Simulation summary

1. Cd2Zn2Se3S [Fmm2]: PET-OMat-S (machine-learned potential) shear modulus (VRH average) 21.36 GPa, VRH-averaged elastic modulus E 56.31 GPa, highest phonon frequency at q = 0 for the cell used in the calculation 261.5 cm^-1, energy relative to the composition-weighted average of CdZnS<sub>2</sub> and CdZnSe<sub>2</sub> in their P-4m2 forms 3.692 meV atom⁻¹, ν (Hill average) 0.318, isotropic aggregate V<sub>P</sub> 3.984 km s⁻¹